DFT results

Q: What does r2SCAN+D3(BJ) give for a bromine substitutional on sulfur (Br_S) (site 4 of 7) in trigonal Hf3TaS7Se [P3m1] (1 in 28)?
A: The energy of substitution is -0.44 eV.

Q: What does BEEF-vdW give for Ag substituting for Cu in Ca2LaCu [P4mm] (1 in 8) (remark: doubtful: it includes the strain energy of another functional's geometry)?
A: The energy of substitution is -0.23 eV.

Task: estimate the GGA-PBEsol result for a tin substitutional on germanium (Sn_Ge) in trigonal Ba2Mg6Ge3 [P31m] (1 in 9).
Answer: energy of substitution -0.02 eV

Task: estimate the r2SCAN+rVV10+SOC result for an arsenic substitutional on tellurium (As_Te) in rhombohedral CaGeTe2 [R-3m] (1 in 14).
Answer: energy of substitution 1.21 eV

Task: estimate the GGA-PBEsol result for a copper substitutional on palladium (Cu_Pd) in rhombohedral Sc4RhPd2Ga [R-3m] (1 in 8).
Answer: energy of substitution 1.12 eV

Q: What does HSE06+D3(BJ) give for a scandium substitutional on molybdenum (Sc_Mo) (site 2 of 2) in orthorhombic WTiMo2S8 [Pmm2] (1 in 4) (remark: doubtful: it includes the strain energy of another functional's geometry)?
A: The energy of substitution is -0.53 eV.

Q: What does BEEF-vdW give for a phosphorus substitutional on oxygen (P_O) in tetragonal La2O [P4/mmm] (1 in 8) (remark: doubtful: it includes the strain energy of another functional's geometry)?
A: The energy of substitution is 3.38 eV.

Q: What does r2SCAN+rVV10 give for a copper substitutional on tellurium (Cu_Te) (site 3 of 3) in alpha-As2Te3 (1 in 18)?
A: The energy of substitution is 1.74 eV.

Task: estimate the HSE result for a lithium substitutional on palladium (Li_Pd) in tetragonal Sr2Pd [I4/mmm] (1 in 9) (remark: doubtful: it includes the strain energy of another functional's geometry).
Answer: energy of substitution 1.61 eV

Task: estimate the r2SCAN+SOC result for Zn substituting for Ti in NiAs-type TiSe [P63/mmc] (1 in 18) (remark: doubtful: it includes the strain energy of another functional's geometry).
Answer: energy of substitution 2.10 eV

Task: estimate the DFT-LDA result for a lanthanum substitutional on yttrium (La_Y) in tetragonal YZnIn2 [P4/mmm] (1 in 8) (remark: doubtful: it includes the strain energy of another functional's geometry).
Answer: energy of substitution 0.39 eV

Task: estimate the r²SCAN result for a silicon substitutional on gallium (Si_Ga) in trigonal ordered Ga0.25Al0.75Sb [P3m1] (1 in 4).
Answer: energy of substitution 1.56 eV

Q: What does r2SCAN+SOC give for Al substituting for Si in Ir2Si [Pnma] (1 in 8) (remark: doubtful: it includes the strain energy of another functional's geometry)?
A: The energy of substitution is -0.33 eV.

Task: estimate the GGA-PBEsol result for As substituting for Sb (site 4 of 4) in InGa5Sb6 [R3] (1 in 24).
Answer: energy of substitution -0.12 eV

Task: estimate the r²SCAN result for a niobium substitutional on zirconium (Nb_Zr) in L12 ZrAl3 [Pm-3m] (1 in 8).
Answer: energy of substitution 0.88 eV

Task: estimate the HSE result for a barium substitutional on rubidium (Ba_Rb) in cubic Cs2RbAlCl6 [Fm-3m] (1 in 4).
Answer: energy of substitution 1.16 eV